Relaxed structures from a DFT study of these cases:
- cleavage on the (001) plane of FePt (P4/mmm); L10 structure
- the (001) surface of FePt (P4/mmm); L10 structure, cut between atomic planes 1.86 Å apart, with Fe outermost on one side and Pt on the other

They can include metastable forms, forms that only their symmetry keeps from distorting, and reference structures, such as a clean host or a free molecule. Many lattices were held, and may come from another functional. Learned potentials proposed many of the starting structures, and made any amorphous part.

The crystal (FePt, net moment 3.2 μB), relaxed in PBEsol with the lattice free:
{"group": "P4/mmm", "cell": {"a": 2.689, "c": 3.715}, "sites": [["Fe", "1a", 0, 0, 0], ["Pt", "1d", 0.5, 0.5, 0.5]]}

A slab (5 Fe and 5 Pt atoms, net moment 16.1 μB), relaxed in PBEsol with the first 2 atoms held:
10
Lattice="2.6892 0 0 0 2.6892 0 0 0 29.2" pbc="T T F"
Pt 1.344 1.345 13.681
Fe 2.689 0.001 15.538
Pt 1.346 1.347 6.344
Fe 0.001 0.002 8.094
Pt 1.345 1.346 9.975
Fe 0 0.001 11.82
Pt 1.343 1.344 17.398
Fe 2.686 2.687 19.254
Pt 1.341 1.342 21.127
Fe 2.685 2.687 22.933

The crystal (FePt, net moment 3.6 μB), relaxed in r2SCAN with the lattice free:
{"group": "P4/mmm", "cell": {"a": 2.732, "c": 3.724}, "sites": [["Fe", "1a", 0, 0, 0], ["Pt", "1d", 0.5, 0.5, 0.5]]}

The crystal (FePt, net moment 3.4 μB), relaxed in RPBE with the lattice free:
{"group": "P4/mmm", "cell": {"a": 2.754, "c": 3.792}, "sites": [["Fe", "1a", 0, 0, 0], ["Pt", "1d", 0.5, 0.5, 0.5]]}

A slab (20 Fe and 20 Pt atoms, net moment 65.1 μB), relaxed in PBEsol with the first 8 atoms held:
40
Lattice="5.3783 0 0 0 5.3783 0 0 0 29.2" pbc="T T F"
Pt 1.345 1.345 13.681
Pt 4.034 1.345 13.681
Pt 1.345 4.034 13.681
Pt 4.034 4.034 13.681
Fe 0 0 15.538
Fe 2.689 0 15.538
Fe 0 2.689 15.538
Fe 2.689 2.689 15.538
Pt 1.345 1.345 6.335
Pt 4.034 1.345 6.335
Pt 1.345 4.034 6.335
Pt 4.034 4.034 6.335
Fe 0 0 8.094
Fe 2.689 0 8.094
Fe 0 2.689 8.094
Fe 2.689 2.689 8.094
Pt 1.345 1.345 9.972
Pt 4.034 1.345 9.972
Pt 1.345 4.034 9.972
Pt 4.034 4.034 9.972
Fe 0 0 11.821
Fe 2.689 0 11.821
Fe 0 2.689 11.821
Fe 2.689 2.689 11.821
Pt 1.345 1.345 17.4
Pt 4.034 1.345 17.4
Pt 1.345 4.034 17.4
Pt 4.034 4.034 17.4
Fe 0 0 19.255
Fe 2.689 0 19.255
Fe 0 2.689 19.255
Fe 2.689 2.689 19.255
Pt 1.345 1.345 21.129
Pt 4.034 1.345 21.129
Pt 1.345 4.034 21.129
Pt 4.034 4.034 21.129
Fe 0 0 22.93
Fe 2.689 0 22.93
Fe 0 2.689 22.93
Fe 2.689 2.689 22.93
